According to DFT (PBEsol), interstitial F at the coincidence interface of Si-terminated NiSi2(111) with O-terminated α-quartz SiO2(0001) (one solute atom per 0.88 nm², matched at 7:4 surface cells, rotated by 19.1°, SiO2 strained by 2.4% and 2.4%) (remark: not checked against measurements; an idealized interface, with no sites tried inside the SiO2; the partner has distorted) has a segregation energy from an interstitial site in bulk NiSi2 (negative if bound) (most stable site) of -3.46 eV. According to r2SCAN meta-GGA, interstitial F at the Σ5 (210)[001] symmetric tilt grain boundary in fluorite NiSi2 (most stable interstitial site that displaces no host atom, one solute atom per 1.30 nm²) (remark: not checked against measurements; it's nearly two separate defects in one place) has a segregation energy from an interstitial site in bulk NiSi2 (negative if bound) of -2.13 eV.